Calculated properties

| Crystal | Space group | System | Method | Remark | Result |
|---|---|---|---|---|---|
| LaAl2Si2 (lanthanum aluminum silicide) | No. 164 | - | BEEF-vdW | - | mean atomic volume 22 Å³/atom |
| intermetallic CrRhPd6 | No. 123 | (110) in-plane biaxial strain of -3%, no out-of-plane cell relaxation | r²SCAN | doubtful | average nearest-neighbour interatomic distance 2.671 angstrom; d_min(Pd–first shell) 2.658 angstrom; maximum distance from Pd to its first-shell neighbors 2.720 angstrom |
| intermetallic Mg4Pt2PdIn | No. 166 | - | r²SCAN | - | B_0 101 GPa |
| intermetallic HfPt6Ag | No. 65 | ordered variant in Cmmm | PBEsol | - | average DOS within approximately ±0.4 eV of the Fermi level 0.804 states/eV per atom; ΔE vs. P4/mmm order 30.68 meV atom⁻¹ |
| CuY2PSe2 | No. 119 | - | SevenNet-0 (machine-learned potential) | doubtful: the cell is unstable against strain in DFT | elastic stiffness constant C44 9.43 GPa; ν (Hill average) 0.412; speed of sound (longitudinal, polycrystalline) 4.019 km/s; polycrystalline shear wave velocity 1.552 km/s; elastic Debye temperature θ_D 170.2 K |
| RuW3Ni2Ag2Al8 | No. 69 | - | r²SCAN+rVV10 | - | mean atomic volume 14 Å³/atom |
| YTaO4 | P21 | - | SevenNet-0+D3(BJ) (machine-learned potential) | - | lowest zone-center optical phonon frequency (negative if imaginary) 97.32 cm-1 |
| CuRhSnSe4 (copper rhodium tin selenide) | No. 74 | - | r²SCAN | - | mean atomic volume 22 Å³/atom |
| arsenic(III) selenide | - | ultrathin sheet, in-plane strain: -1.2%, biaxial | HSE06@PBE | - | computed smallest valence-to-conduction band gap at the same k-point 1.399 eV |
| intermetallic YPt2NiGa4 | No. 166 | - | r²SCAN+rVV10 | - | enthalpy of formation -0.7 eV atom⁻¹ |
| NbNi2Si | Fm-3m | - | LDA | - | mean atomic volume 12 Å³/atom |
| intermetallic NaBe4Bi3 | No. 166 | - | SCAN+rVV10 | - | mean atomic volume 21 Å³/atom |